BGaP2 in P-4m2 was studied in DFT (PBEsol), where its shear modulus (Hill average) equals 83.90 GPa, its Young's modulus (Hill average) equals 203.2 GPa, its elastic constant C11 equals 234.7 GPa, its elastic constant C12 equals 34.73 GPa and its elastic constant C13 equals 72.47 GPa.

Within SevenNet-0 (machine-learned potential), Co3NiAl4 in Im-3m is found to have an energy of mixing from NiAl and CoAl in the Pm-3m structure of 1.686 meV/atom.

B19 WIr was studied in PW91, where its calculated band gap equals 0.00 eV.

Hf2TiC2N in P-3m1 was studied in WC, where its calculated band gap equals 0.00 eV.

Within WC, GaBPSb in P3m1 is found to have a calculated smallest direct gap of 0.818 eV.

Within DFT (PBEsol), BeCdSeTe in Pmm2 is found to have a shear modulus (Hill average) of 24.03 GPa, a Young's modulus (Hill average) of 63.06 GPa, a Poisson's ratio (Hill average) of 0.312, a longitudinal speed of sound in a polycrystal of 4.003 km/s and a transverse speed of sound in a polycrystal of 2.093 km/s.

Experiment gives CaS (Fm-3m) at ambient pressure a smallest direct gap of 5.3 eV. NaCl-type CaS (pressure: 2 GPa) was studied in GW (G0W0 from PBE), where its calculated smallest direct gap equals 4.939 eV.

rocksalt MgO (-3.6% biaxial strain parallel to (111), zero out-of-plane strain) was studied in WC, where its electron effective mass equals 0.37 electron masses.

Within DFT (PBEsol), Ta2NbC3 in I4/mmm is found to have a density of states within about 0.2 eV of the Fermi level of 0.281 states/eV per atom, a shear modulus (Hill average) of 237.8 GPa, a Young's modulus (Hill average) of 577.3 GPa, an elastic constant C11 of 643.4 GPa, an elastic constant C12 of 259.0 GPa and an elastic constant C13 of 112.2 GPa.

Within PET-OMat-S (machine-learned potential), Ag in Fm-3m (under biaxial strain of -2% in the (001) plane) is found to have an energy relative to the unstrained cell of 3.145 meV/atom and a mean in-plane stress, positive in tension of -1.387 GPa.

BaCu2O2 in I4/mmm was studied in DFT (PBEsol), where its formation energy equals -1.00 eV per atom.

In experiments on unstrained SiC (2H, P63mc), the band gap is 3.2 eV. Within RPBE, 2H-SiC (sheared by +1.5% between the [0001] and [11-20] axes) is found to have a calculated band gap of 2.41 eV.

Within AM05, AlBPSb in P3m1 is found to have a volume of 19.3 Å³ per atom.

Within DFT (PBEsol), RbKF2 in P4/mmm is found to have a bulk modulus of 31 GPa.

Within RPBE, CaCrS4 in I41/amd is found to have a calculated smallest direct gap of 0.227 eV.

LiAlSi in F-43m was studied in PET-OMat-S (machine-learned potential), where its formation energy equals -0.22 eV per atom.